Computed values

We ran DFT (PBE) on Li₂TiMoO₆ [R3] (at the lattice parameters of Li₂SnMoO₆) and found that its static dielectric constant is 32.5. When theta-Al₂O₃ ((001) biaxial strain, ε = -2%) is calculated with DFT (PBEsol) (remark: doubtful), the energy relative to the unstrained cell is 9.096 meV/atom. When NaSnFBr₂ [P4/mmm] is calculated with DFT (PBEsol), the calculated smallest direct gap is 0.308 eV. We ran optB88-vdW on TaReS₄ [P6̄m2] (at the lattice parameters of TaReSe₄) and found that its calculated band gap is 0.00 eV. We ran PET-MAD-S 1.6 (machine-learned potential) on GaVC₂ [R3m] and found that its elastic constant C44 is 50.41 GPa, its Poisson's ratio (Hill average) is 0.327, its longitudinal speed of sound in a polycrystal is 7.142 km/s, its transverse speed of sound in a polycrystal is 3.622 km/s and its elastic Debye temperature is 527.9 K. We ran PET-MAD-S 1.6 (machine-learned potential) on In₄NSb₃ [P4̄m2] and found that its shear modulus (Hill average) is 21.66 GPa, its Young's modulus (Hill average) is 57.47 GPa, its elastic constant C11 is 86.14 GPa, its elastic constant C12 is 36.33 GPa, its elastic constant C13 is 44.82 GPa and its elastic constant C33 is 73.50 GPa. We ran PBE0@PBE on HfZr₃O₈ [Pmm2] ((100) biaxial strain, ε = +2.4%) and found that its calculated smallest direct gap is 6.916 eV. When BaCl2 [P-62m] (-1.5% uniaxial strain along [11-20]) is calculated with LAK, the calculated band gap is 5.17 eV.